First-principles data

crystal	space group	case	theory	remark	result	expt.
ZrHfC₂	P6̄m2	-	PBE	-	calculated density 9.538 g/cc; mean nearest-neighbour distance 2.333 angstrom; a-axis lattice constant 3.354 angstrom; length of lattice vector c 5.251 angstrom; average distance between C and its 6 nearest neighbours 2.339 angstrom	-
GaAlP₂O₈	C2	superlattice, 2/2 stacking	LDA	-	calculated density 2.898 g/cc; mean nearest-neighbour distance 1.571 angstrom; a-axis lattice constant 6.928 angstrom; b lattice parameter 6.945 angstrom; length of lattice vector c 13.65 angstrom; β (conventional cell) 90.02 °	-
AlSb	F-43m	-	PBE	-	calculated density 4.082 g/cc; mean nearest-neighbour distance 2.698 angstrom; a-axis lattice constant 6.232 angstrom; average distance between Sb and its 4 nearest neighbours 2.698 angstrom	density = 4.22 g/cm³ (zincblende), a = 6.136 Å (sphalerite, 298 K)
alpha2-AlTi₃	-	-	PBEsol	-	calculated density 4.401 g/cc; mean nearest-neighbour distance 2.795 angstrom; a-axis lattice constant 5.683 angstrom; length of lattice vector c 4.603 angstrom; average distance between Al and its 12 nearest neighbours 2.825 angstrom	density = 4.2 g/cm³, a = 5.765, c = 4.625 Å (α2, D0_19, at 25 at.% Al)
HfGeZr₂O₈	P1	superlattice, 1/1 stacking	PBE	-	calculated density 6.751 g/cc; mean nearest-neighbour distance 1.964 angstrom; a-axis lattice constant 5.068 angstrom; b lattice parameter 5.111 angstrom; length of lattice vector c 5.389 angstrom; average distance between Hf and its 7 nearest neighbours 2.192 angstrom	-
ZrHfBaSrO₆	P4mm	superlattice, 1/1 stacking	r2SCAN	-	calculated density 6.830 g/cc; mean nearest-neighbour distance 2.237 angstrom; a-axis lattice constant 4.156 angstrom; length of lattice vector c 8.314 angstrom; average distance between Zr and its 6 nearest neighbours 2.084 angstrom; average distance between Hf and its 6 nearest neighbours 2.072 angstrom	-
Ga₃PAsSb	Cm	-	PBEsol	-	calculated density 5.138 g/cc; mean nearest-neighbour distance 2.421 angstrom; a-axis lattice constant 13.44 angstrom; b lattice parameter 4.054 angstrom; length of lattice vector c 5.730 angstrom; β (conventional cell) 115.2 °	-
La₂Br₃Cl₃	P6̄	superlattice, 1/1 stacking	r2SCAN	-	calculated density 4.458 g/cc; mean nearest-neighbour distance 3.019 angstrom; a-axis lattice constant 7.773 angstrom; length of lattice vector c 4.440 angstrom; average distance between Br and its 3 nearest neighbours 3.112 angstrom; average distance between Cl and its 3 nearest neighbours 2.978 angstrom	-
Sn₄TeSSe₂	P4/mmm	superlattice, 3/3 stacking	PBE	doubtful: differences from other cells or methods may come from unequal k-meshes, smearings or other settings	calculated density 5.796 g/cc; mean nearest-neighbour distance 2.968 angstrom; a-axis lattice constant 4.319 angstrom; average distance between S and its 6 nearest neighbours 3.008 angstrom; average distance between Te and its 6 nearest neighbours 3.094 angstrom	-
HfSn3Se8	Cm	-	PBE+D3(BJ)	-	calculated density 6.347 g/cc; mean nearest-neighbour distance 2.706 angstrom; a-axis lattice constant 24.96 angstrom; b lattice parameter 3.798 angstrom; length of lattice vector c 6.659 angstrom; β (conventional cell) 104.8 °	-
CoZnOSe	P3m1	-	PBEsol	-	calculated density 5.798 g/cc; mean nearest-neighbour distance 2.064 angstrom; a-axis lattice constant 3.485 angstrom; length of lattice vector c 5.970 angstrom; average distance between Se and its 4 nearest neighbours 2.369 angstrom	-
rutile SnO₂	P4₂/mnm	-	PBEsol	-	calculated density 6.830 g/cc; mean nearest-neighbour distance 2.067 angstrom; a-axis lattice constant 4.773 angstrom; length of lattice vector c 3.216 angstrom; average distance between Sn and its 6 nearest neighbours 2.071 angstrom	density = 6.9 g/cm³ (cassiterite, specific gravity), a = 4.738, c = 3.188 Å (rutile, 299 K, X-ray diffraction)
TiMoSiGe	P3m1	3 + 3 superlattice	r2SCAN	-	calculated density 6.589 g/cc; mean nearest-neighbour distance 2.591 angstrom; a-axis lattice constant 3.012 angstrom; length of lattice vector c 23.53 angstrom; average distance between Ge and its 12 nearest neighbours 2.835 angstrom; average distance between Si and its 12 nearest neighbours 2.798 angstrom	-
PtCu	P4/mmm	superlattice, 3/3 stacking	PBE	-	calculated density 15.51 g/cc; mean nearest-neighbour distance 2.608 angstrom; a-axis lattice constant 2.760 angstrom; length of lattice vector c 10.90 angstrom; average distance between Pt and its 12 nearest neighbours 2.767 angstrom; average distance between Cu and its 12 nearest neighbours 2.633 angstrom	PtCu (hongshiite, R-3m): density = 15.63 g/cm³
Zn₃Hg₂CdS₆	Cm	-	r2SCAN	-	calculated density 5.534 g/cc; mean nearest-neighbour distance 2.386 angstrom; a-axis lattice constant 6.878 angstrom; b lattice parameter 11.92 angstrom; length of lattice vector c 6.990 angstrom; β (conventional cell) 109.1 °	-
full-Heusler MnCo₂Sb	-	-	PBE	-	calculated density 8.981 g/cc; mean nearest-neighbour distance 2.606 angstrom; a-axis lattice constant 6.017 angstrom; average distance between Sb and its 8 nearest neighbours 2.606 angstrom	-
AlPt₂LaSi	P4/nmm	-	PBE	-	calculated density 10.13 g/cc; mean nearest-neighbour distance 2.654 angstrom; a-axis lattice constant 4.367 angstrom; length of lattice vector c 10.05 angstrom; average distance between Al and its 5 nearest neighbours 2.545 angstrom	-
InPd₂Ni₂Au₂Ge	P3m1	superlattice, 1/1 stacking	PBEsol	-	calculated density 12.42 g/cc; mean nearest-neighbour distance 2.581 angstrom; a-axis lattice constant 2.901 angstrom; length of lattice vector c 16.73 angstrom; average distance between Ge and its 3 nearest neighbours 2.335 angstrom; average distance between In and its 3 nearest neighbours 2.594 angstrom	-
2H delafossite GaCuO₂	-	-	PBEsol	-	calculated density 6.284 g/cc; mean nearest-neighbour distance 1.881 angstrom; a-axis lattice constant 2.971 angstrom; length of lattice vector c 11.42 angstrom; average distance between Ga and its 6 nearest neighbours 1.992 angstrom	GaCuO2 (R-3m): density = 6.034 g/cm³ (X-ray)
Nb₂TiZrSi₄	Pmmn	superlattice, 2/2 stacking	PBE	-	calculated density 5.620 g/cc; mean nearest-neighbour distance 2.606 angstrom; a-axis lattice constant 3.660 angstrom; b lattice parameter 4.662 angstrom; length of lattice vector c 15.14 angstrom; average distance between Ti and its 12 nearest neighbours 2.841 angstrom	-
Al₂Ga₂Se₃S₃	P1	superlattice, 1/1 stacking	PBE	-	calculated density 3.568 g/cc; mean nearest-neighbour distance 2.323 angstrom; a-axis lattice constant 6.706 angstrom; b lattice parameter 6.725 angstrom; length of lattice vector c 7.290 angstrom; average distance between Se and its 2 nearest neighbours 2.424 angstrom	-
InCuAu₂	Pmmm	-	r2SCAN	-	calculated density 13.95 g/cc; mean nearest-neighbour distance 2.849 angstrom; a-axis lattice constant 3.860 angstrom; b lattice parameter 4.191 angstrom; length of lattice vector c 4.211 angstrom; average distance between Au and its 12 nearest neighbours 2.892 angstrom	-
NiPtPd2Si4	P-1	2 + 2 superlattice	PBE	-	calculated density 8.306 g/cc; mean nearest-neighbour distance 2.392 angstrom; a-axis lattice constant 5.553 angstrom; b lattice parameter 6.000 angstrom; length of lattice vector c 6.948 angstrom; average distance between Pt and its 10 nearest neighbours 2.653 angstrom	-
WNb	Pm3̄m	superlattice, 1/1 stacking	PBE	-	calculated density 13.50 g/cc; mean nearest-neighbour distance 2.807 angstrom; a-axis lattice constant 3.241 angstrom; average distance between W and its 8 nearest neighbours 2.807 angstrom; average distance between Nb and its 8 nearest neighbours 2.807 angstrom	-
SnIn₃PdCuAu₂	Pmm2	superlattice, 3/3 stacking	PBE	-	calculated density 10.42 g/cc; mean nearest-neighbour distance 2.787 angstrom; a-axis lattice constant 3.602 angstrom; b lattice parameter 12.90 angstrom; length of lattice vector c 10.56 angstrom; average distance between Cu and its 9 nearest neighbours 2.807 angstrom	-
Sb₃AlP₄	Pmm2	-	PBE	-	calculated density 4.727 g/cc; mean nearest-neighbour distance 2.540 angstrom; a-axis lattice constant 3.922 angstrom; b lattice parameter 10.88 angstrom; length of lattice vector c 4.249 angstrom; average distance between P and its 3 nearest neighbours 2.590 angstrom	-
hexagonal FeTe	P6₃/mmc	-	PBEsol	-	calculated density 8.810 g/cc; mean nearest-neighbour distance 2.555 angstrom; a-axis lattice constant 4.009 angstrom; length of lattice vector c 4.967 angstrom; average distance between Fe and its 8 nearest neighbours 2.591 angstrom	a = 3.8, c = 5.651 Å (NiAs type, 298 K); FeTe (tetragonal, P4/nmm): density = 6.8 g/cm³ (298 K)
InTlCu₂Se₂S₂	C2	superlattice, 1/1 stacking	PBE	-	calculated density 5.735 g/cc; mean nearest-neighbour distance 2.420 angstrom; a-axis lattice constant 8.134 angstrom; b lattice parameter 11.65 angstrom; length of lattice vector c 5.759 angstrom; β (conventional cell) 134.8 °	-
HfTiPdZn	P4/mmm	2 + 2 superlattice	PBEsol	-	calculated density 10.15 g/cc; mean nearest-neighbour distance 2.745 angstrom; a-axis lattice constant 3.254 angstrom; length of lattice vector c 12.30 angstrom; average distance between Ti and its 14 nearest neighbours 2.900 angstrom; average distance between Hf and its 14 nearest neighbours 3.003 angstrom	-
Pd₂AuAgLi₂O₄	Pmm2	superlattice, 2/2 stacking	PBE	-	calculated density 7.694 g/cc; mean nearest-neighbour distance 2.072 angstrom; a-axis lattice constant 3.006 angstrom; b lattice parameter 4.442 angstrom; length of lattice vector c 19.25 angstrom; average distance between Ag and its 2 nearest neighbours 2.243 angstrom	-
SnGeC₂	P6₃mc	-	PBE	-	calculated density 6.240 g/cc; mean nearest-neighbour distance 2.045 angstrom; a-axis lattice constant 3.428 angstrom; length of lattice vector c 11.26 angstrom; average distance between Ge and its 4 nearest neighbours 2.055 angstrom	-
Ga₃As₂Sb	I4̄m2	-	PBE	-	calculated density 5.160 g/cc; mean nearest-neighbour distance 2.539 angstrom; a-axis lattice constant 4.184 angstrom; length of lattice vector c 17.68 angstrom; average distance between Sb and its 4 nearest neighbours 2.641 angstrom	-